{"formula": "Ru2BaO6", "sg": "P-31m", "xc": "SevenNet-l3i5 (machine-learned potential)", "formation energy [eV per atom]": -1.44}
{"formula": "RhCu2Ga", "sg": "P4/mmm", "xc": "HSE", "remark": "doubtful: it includes the strain energy of another functional's geometry", "formation energy [eV per atom]": -0.42}
{"formula": "Sr2As2O2Te2Se", "sg": "C2/m", "xc": "PBEsol+D3(BJ)", "remark": "doubtful: it includes the strain energy of another functional's geometry", "formation energy [eV per atom]": -1.38}
{"formula": "SnGe4Se4Te", "sg": "R3m", "xc": "HSE", "formation energy [eV per atom]": -0.18}
{"formula": "Ga6AgBa", "sg": "P4/mmm", "xc": "r²SCAN", "formation energy [eV per atom]": -0.32}
{"formula": "NiMn3As", "sg": "P-4m2", "xc": "GGA-PBEsol", "remark": "doubtful", "formation energy [eV per atom]": 0.53}
{"formula": "MgBa4Te5", "sg": "R-3m", "xc": "rev-vdW-DF2", "remark": "doubtful: it includes the strain energy of another functional's geometry", "formation energy [eV per atom]": -1.60}
{"formula": "Zn3Ge", "sg": "Pm-3m", "xc": "r2SCAN+D3(BJ)+SOC", "formation energy [eV per atom]": 0.18}
{"formula": "NiGe (nickel germanide)", "sg": "P4/nmm", "xc": "MACE-MPA-0 (machine-learned potential)", "formation energy [eV per atom]": -0.18}
{"formula": "Rb3Cl2Br", "sg": "P-3m1", "xc": "HSE", "formation energy [eV per atom]": -2.01}
{"formula": "Ni2Ru2Mo", "sg": "I4mm", "xc": "LDA", "remark": "doubtful: it includes the strain energy of another functional's geometry", "formation energy [eV per atom]": 0.14}
{"formula": "VTiSi", "sg": "P4/nmm", "xc": "r2SCAN+rVV10", "remark": "doubtful: it includes the strain energy of another functional's geometry", "formation energy [eV per atom]": -0.73}
{"formula": "Ge2Sn3S4Se6", "sg": "P3m1", "xc": "r2SCAN+D3(BJ)", "formation energy [eV per atom]": -0.36}
{"formula": "LiYPtSi", "sg": "F-43m", "xc": "r²SCAN", "formation energy [eV per atom]": -0.89}
{"formula": "PtHfSi", "sg": "P-62m", "xc": "r²SCAN", "formation energy [eV per atom]": -1.12}
{"formula": "NiRu3Mo2", "sg": "P3m1", "xc": "OFR2", "remark": "doubtful: it includes the strain energy of another functional's geometry", "formation energy [eV per atom]": 0.11}